CoPtIr2Ge2Si6 (space group Pm), -2% biaxial strain in the (001) plane / r2SCAN meta-GGA / maximum first-shell bond length around germanium 3.122 angstrom / strain component in the direction normal to (001) 3.039 %
rhombohedral B13P2 (space group R-3m) / DFT-LDA (remark: doubtful: it includes the strain energy of another functional's geometry) / E_form 0.11 eV/atom [experiment: formation enthalpy = -167 kJ/mol (298 K)]
orthorhombic AlCd2AgS4 (space group Aem2) / HSE06 hybrid DFT / E_form -0.78 eV/atom
rhombohedral GaAl6P4As3 (space group R3m) / r2SCAN meta-GGA / electron effective mass 0.34 m₀
cubic scandium bismuthide (space group P213) / DFT (PBEsol) / ν_VRH 0.289 / longitudinal wave speed cL in a polycrystal 3.623 km s⁻¹ / vt (polycrystal) 1.974 km s⁻¹ / ΘD (elastic) 225.2 K
triclinic RbPH (space group P1) / r2SCAN meta-GGA / E_form -0.41 eV/atom
trigonal In2B2Sb3As (space group P3m1) / SCAN / density of states within about 0.2 eV of the Fermi energy 0.178 states/eV per atom
rhombohedral Al4CuCoW2 (space group R-3m) / r2SCAN meta-GGA / theoretical density 9.038 g cm⁻³ / ⟨dNN⟩ 2.496 angstrom / unit cell dimension a 4.319 angstrom / c lattice constant 20.41 angstrom / average distance from the W site to its 14 nearest neighbors 2.797 angstrom
cubic zinc peroxide, ε_[110] = +3%, uniaxial / TASK / reflectivity R(λ = 589 nm) 8.670 % / real refractive index (589 nm) 1.835 / k (589 nm) 0.000 / real refractive index (193 nm) 1.941 / k (193 nm) 0.134
Nb4Au (space group Fmmm), -1.2% uniaxial strain along [001] / DFT (PBEsol) / density of states within about 0.2 eV of the Fermi energy 0.901 states/eV per atom / energy relative to the unstrained structure 1.410 meV atom⁻¹ / σ (uniaxial, tension positive) -1.888 GPa
trigonal TiHf2S2Se4 (space group P3m1) / DFT-LDA / density of states within about 0.2 eV of the Fermi energy 0.155 states/eV per atom
triclinic C12H10Cl2ZnN2O4 (space group P-1) / HSE06+D3(BJ) / calculated band gap 3.65 eV
tetragonal Ag2Au8NbTa (space group P4/mmm), +1.5% axial strain along [001] at fixed cross-section / r2SCAN meta-GGA / calculated band gap 0.00 eV
LaAuZn2Si (space group Imm2), -1.2% uniaxial strain along [100] / r2SCAN meta-GGA / unit cell dimension a 4.215 angstrom / unit-cell parameter b 4.297 angstrom / c lattice constant 10.63 angstrom / theoretical density 8.534 g cm⁻³ / ⟨dNN⟩ 2.639 angstrom / d_min(Au–first shell) 2.537 angstrom
monoclinic Al4CoNb2 (space group Cm), antiferromagnetic order between adjacent (010) planes / DFT (PBEsol) / density of states within about 0.4 eV of the Fermi energy 0.588 states/eV per atom / largest local spin magnetic moment μ_spin 0.497 μ_B / energy relative to the ferromagnetically initialized state -4.14 meV per Co atom
Nb10Cr (space group C2/m) / HSE06 hybrid DFT / cell volume per atom 17.3 Å³/atom
tetragonal ZnRu3Ta8 (space group P4/mmm), P = 8 GPa / r²SCAN+SOC / density of states within about 0.4 eV of the Fermi energy 0.687 states/eV per atom
orthorhombic VLaSrO4 (space group Cmcm) / BLYP / net magnetic moment μ 0.28 Bohr magnetons per atom
orthorhombic Ni3Co3MoTa (space group Amm2) / HSE06 hybrid DFT / frequency of the lowest Γ-point optical mode (negative values denote imaginary frequencies) 107.9 cm^-1
Ge2SeTe, two-dimensional (2D) nanosheet, -1.5% equibiaxial in-plane strain / evGW0@PBEsol / calculated lowest direct band-gap energy E_dir 0.769 eV
rhombohedral Pb5STe4 (space group R-3m) / DFT (PBEsol) / E_form -0.40 eV/atom
tetragonal Ru3Hf5 (space group P4/mmm) / PET-OMAD-S (machine-learned potential) (remark: without LO-TO splitting) / highest phonon wavenumber at q = 0 (without LO–TO splitting) 196 cm^-1
cubic Fe3Ti (space group Pm-3m) / r²SCAN+SOC (remark: doubtful) / density of states within about 0.2 eV of the Fermi energy 0.904 states/eV per atom / largest local spin magnetic moment μ_spin 2.294 μ_B / maximum on-site orbital magnetic moment (absolute value) 0.070 μ_B
Cu2Al5 (space group R-3m), -0.8% biaxial strain in the (0001) plane / SevenNet-l3i5 (machine-learned potential) / cell volume per atom 14.6 Å³/atom
monoclinic Tl3AgNa2S6 (space group C2/m), (001) biaxial strain, ε = +2.25% / sX-LDA / calculated band gap 0.69 eV
orthorhombic TaCs3Se3Te (space group Cmc21) / DFT (PBEsol) / hole conductivity effective mass (directional harmonic mean) 1.683 m₀
orthorhombic Hg2KCl5 (space group Immm) / r2SCAN meta-GGA / cell volume per atom 25.7 Å³/atom
tetragonal Ag2ScO4 (space group I41/a), (001) biaxial strain, ε = -2% / r2SCAN meta-GGA / cell volume per atom 11.3 Å³/atom
Zr3Ir2Cu (space group P4/mmm) / SevenNet-0 (machine-learned potential) (remark: without LO-TO splitting) / highest phonon wavenumber at q = 0 (without LO–TO splitting) 161 cm^-1
tetragonal Gd3S2F4 (space group I4/mmm), ε_[001] = -3%, uniaxial / DFT (PBEsol) (remark: doubtful: the average over energy may be far from the value at the Fermi level itself, and can even change the other way) / density of states within about 0.2 eV of the Fermi energy 2.531 states/eV per atom
Ta3Mo2Rh (space group P4/mmm) / MS-PBEl (remark: doubtful: it includes the strain energy of another functional's geometry) / E_form -0.30 eV/atom
cubic SnIrRuMg (space group F-43m) / rSCAN / density of states within about 0.2 eV of the Fermi energy 0.308 states/eV per atom / mean Fermi velocity ⟨vF⟩ 8.160 10⁵ m/s